First-principles data

trigonal IrCo2TiSi5 (#156) / r²SCAN / volume 14 Å³/atom
orthorhombic CuCoMnV (#47) / PBEsol (remark: doubtful) / density 8.457 g/cm³ / mean distance to the nearest neighbour 2.467 Å / lattice constant a 3.375 Å / lattice constant b 3.601 Å / lattice constant c 3.690 Å / mean distance from the Cu site to its 12 nearest neighbours 2.515 Å
orthorhombic RhCo3Ir2 (#25) / r²SCAN / energy of formation 0.1 eV/atom
Mg6FeS6O2 (I4/mmm) / HSE06 / lattice constant a 6.997 Å / lattice constant c 10.09 Å / density 2.864 g/cm³ / mean distance to the nearest neighbour 2.334 Å
orthorhombic Bi2CaSr2 (#36), ε_biax = +3% in the (001) plane, all other strains zero / HSE06 / theoretical smallest direct gap 0.466 eV
orthorhombic Pt3Ti2 (#63) / PBEsol / volume 15 Å³/atom
SrTaNO2 (P4mm) / SevenNet-l3i5 (machine-learned potential) / volume 14 Å³/atom
triclinic C12H10Cl2ZnN2O4 (#2) / r²SCAN+D3(BJ) / density 1.992 g/cm³ / mean distance to the nearest neighbour 1.252 Å / lattice constant a 3.554 Å / lattice constant b 6.549 Å / lattice constant c 14.03 Å / mean distance from the Zn site to its 6 nearest neighbours 2.368 Å
Nb2NiAl3 (R-3m) / N12 / volume 14 Å³/atom
tetragonal Al5CoFe4 (#123) / PBEsol / density of states within about 0.2 eV of the Fermi level 0.930 states/eV per atom / spin polarisation near the Fermi level -66.67 % / largest spin moment on one atom 0.735 μB / magnetocrystalline anisotropy (positive for an easy axis) 0.003 meV/atom / magnetocrystalline anisotropy per volume (positive for an easy axis) 0.042 MJ/m³ / orbital moment of the most magnetic element 0.040 μB
monoclinic NbTaC2 (#6) / PET-MAD-S 1.6 (machine-learned potential) / energy of formation -0.7 eV/atom
hexagonal SnHf3 (#194) / HSE06 / theoretical band gap 0.0 eV